Crystal & Symmetry & Case & Method & Remark & Isotropic ⁷³Ge hyperfine constant [MHz] & ⁷³Ge anisotropic hf coupling A$_{aniso}$ (A∥ = A$_{iso}$ + 2A_aniso) [MHz] \\
\hline
diamond-cubic Ge & Fd-3m, No. 227 & V$_{\mathrm{Ge}}$–As$_{\mathrm{Ge}}$ pair, at the measured lattice, charge 0, spin 1/2, about Cs symmetry, nucleus: Ge with 3 Ge at 2.47 to 2.48 Å, with the most spin & DD-PBE0 on HSE06 geometries & probably depends on the cell's size; sensitive to the k-mesh; rough, as it's sensitive to the k-mesh; the isotropic part lacks core polarization & -135 & -10.7 \\